First-principles data

Q: What does r2SCAN on PBEsol geometries give for magnesium replacing copper at the 60-degree (1/2)⟨110⟩ dislocation in Cu (copper) (space group Fm-3m) (Burgers vector b = 1/2⟨110⟩, ξ = ⟨110⟩, glide on (111), linear defect density of 1 per 7.6 Å) (remark: this method missed its lab check)?
A: The defect–dislocation binding energy, positive for attraction is 0.31 eV.

Task: estimate the r2SCAN ΔSCF on r2SCAN+rVV10 geometries result for a C atom (bonded to 2 H and 2 C; one of 2 alike) of intact adsorbed (benzene)(1,3-cyclohexadiene)ruthenium on clean Ru(0001) (surface coverage 0.99 nm⁻²) (remark: not checked against measurements; partly dissociated, with a bond stretched by over 18%; at best metastable, as a reacted form is lower).
Answer: initial-state part of the C 1s shift (relative to C bonded to 2 H and 2 C in gaseous Ru(C6H6)(chd), after adding the adsorbate-free surface's work function) 1.90 eV

Task: estimate the r2SCAN+rVV10//rev-vdW-DF2 result for Br atom transfer from adsorbed SiH$_2$Br to the Si-terminated TaSi$_2$(10-12) surface, leaving SiH$_2$* (remark: the same calculation in rev-vdW-DF2 missed its lab check).
Answer: activation energy from the adsorbed reactant 0.24 eV

Task: estimate the DFT (r2SCAN) result for an N vacancy with added F near the interface of Al2O3 on GaN(0001) (1.5 Å into the GaN from interface 1, the Ga face, (0001), of GaN against Al2O3) (remark: one site in one model; the defect moves or rebonds away from this site; includes a wider rearrangement of the stack; not checked against measurements).
Answer: fluorine binding energy (positive when bound, relative to the free atom) for a charge-conserving reaction at q = +2 4.77 eV, fluorine binding energy (positive when bound, relative to the free atom) for a charge-conserving reaction at q = +1 3.19 eV, F BE w.r.t. isolated atom (Fermi level at GaN VB maximum, positive = bound) 3.43 eV, F binding energy relative to the gas-phase atom (positive when bound, E$_F$ midway between the VBM and CBM of GaN) 3.99 eV and E$_b$ vs. free F atom (E$_F$ = E$_c$ of GaN, > 0 if bound) 4.30 eV

Q: What does rev-vdW-DF2//r2SCAN+rVV10 give for HfCp(NMe2)3 adsorbed on α-quartz SiO2(0001) with 9.7 geminal silanols per nm² (molecularly adsorbed at 0.70 per nm²) (remark: the same calculation in r2SCAN+rVV10 missed its lab check; at best metastable, as a reacted form is lower in r2SCAN+rVV10)?
A: The adsorption energy (negative if bound) is -0.66 eV.

Task: estimate the r2SCAN ΔSCF on r2SCAN+rVV10 geometries result for a Hf atom (in Cl3Hf; bonded to 3 Cl, and to 3 Rh of the surface) of the adsorbed product of the step HfCl4 → HfCl3* + Cl* on clean Rh(111) (surface coverage 1.01 nm⁻²) (remark: its lab check passed, but had no case like this; its calibration, in a metal, may not carry over; the product may have lower forms; less sure for a transition metal in a compound).
Answer: Hf 4f7/2 core-level binding energy (CLBE, Fermi-level reference, aligned to one measured peak) 15.58 eV

Q: What does scalar-relativistic PBE0 give for an isolated pair of neutral Co and Re atoms (lowest electronic state found, relative to the separate atoms) (remark: not checked against measurements)?
A: The energy relative to the separated atoms at R = 0.3 Å is 11003.6 eV, the energy relative to the separated atoms at R = 0.35 Å is 7262.3 eV, the energy relative to the separated atoms at R = 0.4 Å is 4895.9 eV, the energy relative to the separated atoms at R = 0.45 Å is 3411.1 eV, the energy relative to the separated atoms at R = 0.5 Å is 2443.4 eV and the energy relative to the separated atoms at R = 0.6 Å is 1310.3 eV.

Q: What does PBEsol (partly with r2SCAN force constants) + T-matrix give for Cl substituting for As in GaAs (gallium arsenide) (neutral, Cl relaxed off-center) (remark: not checked against measurements; rough, as an atom is too loosely held to be harmonic)?
A: The phonon-scattering resonance frequency f$_{res}$ is 1.1 THz.